Computed values

## Gd-Ru-Cd compound Gd2RuCd (#225)
r²SCAN results
density: 9.53 g/cm³
energy above competing phases: 92 meV/atom
cohesive energy: 4.10 eV/atom
states at Fermi level: 0.56 per eV per atom

## BiAsTe3 (#160)
r2SCAN+rVV10 results
density: 7.00 g/cm³
energy above competing phases: 29 meV/atom
cohesive energy: 2.71 eV/atom

## Rb2TeSe4 (C2/m)
r²SCAN results
density: 4.38 g/cm³
energy above competing phases: -17 meV/atom
cohesive energy: 2.73 eV/atom

## Cu-Ag compound CuAg9 (#123)
r²SCAN results
density: 10.28 g/cm³
energy above competing phases: 26 meV/atom
cohesive energy: 2.95 eV/atom
states at Fermi level: 0.26 per eV per atom

## platinum silver antimonide (Pt9Ag17Sb) (#160)
r²SCAN results
density: 13.75 g/cm³
energy above competing phases: 39 meV/atom
cohesive energy: 3.84 eV/atom
states at Fermi level: 0.40 per eV per atom

## samarium nickel antimonide (SmNiSb2) (#129)
r²SCAN results
density: 8.18 g/cm³
energy above competing phases: 48 meV/atom
states at Fermi level: 0.57 per eV per atom

## Sr-Zn-Al compound Sr2ZnAl (#38)
r²SCAN results
density: 3.43 g/cm³
energy above competing phases: 31 meV/atom
cohesive energy: 2.36 eV/atom
states at Fermi level: 0.73 per eV per atom

## ZnNa2GeS4 (#82)
r2SCAN+rVV10 results
density: 2.92 g/cm³
energy above competing phases: 14 meV/atom
cohesive energy: 3.52 eV/atom

## orthorhombic Pt3Si
r²SCAN results
density: 17.17 g/cm³
energy above competing phases: 72 meV/atom
cohesive energy: 5.94 eV/atom
states at Fermi level: 0.23 per eV per atom
lab value: density = 17.19 g/cm³ (β, CFe3 type)

## CdS2O6F2 (P-3)
r2SCAN+rVV10 results
density: 3.30 g/cm³
energy above competing phases: -35 meV/atom
cohesive energy: 4.02 eV/atom

## aluminum vanadium oxide (AlVO3) (#148)
r2SCAN+U results
density: 4.48 g/cm³
energy above competing phases: 24 meV/atom

## Ta2MoO6 (P-31m)
r2SCAN+U results
density: 8.58 g/cm³
energy above competing phases: 143 meV/atom

## Eu2CoAl4Si2 (I4/mmm)
r²SCAN results
density: 5.11 g/cm³
energy above competing phases: -7 meV/atom
cohesive energy: 4.17 eV/atom
states at Fermi level: 0.57 per eV per atom

## La2Pd15Ag2 (R-3m)
r²SCAN results
density: 10.53 g/cm³
energy above competing phases: 15 meV/atom
cohesive energy: 4.33 eV/atom
states at Fermi level: 0.99 per eV per atom

## KZn4P3 (R-3m)
r²SCAN results
density: 4.10 g/cm³
energy above competing phases: -8 meV/atom
cohesive energy: 2.52 eV/atom

## magnesium zinc arsenide (MgZn2As2) (#164)
r²SCAN results
density: 5.33 g/cm³
energy above competing phases: -20 meV/atom
cohesive energy: 2.51 eV/atom